{"compound": "As1 Cu1 Pt1 S2", "space_group": "Cmc21", "system": "p-type transport", "method": "r2SCAN + spin-orbit coupling", "remark": "The undoped crystal's own electrons and holes change the coefficient by 10 μV/K or more up to 10²⁰ per cm³ at 300 K, up to 10²⁰ at 600 K and up to 10²¹ at 900 K, and the second set's often at heavier doping and lower temperature too. Those values, of which some even have their sign reversed, hang on the overlap, and on giving electrons and holes the same relaxation time. r2SCAN can close a real gap. HSE06 gives these bands a gap of 0.43 eV", "(PF/τ)_max (300 K) [×10¹⁰ W/(m K² s)]": 2.7, "(PF/τ)_max (600 K) [×10¹⁰ W/(m K² s)]": 12, "(PF/τ)_max (900 K) [×10¹⁰ W/(m K² s)]": 22}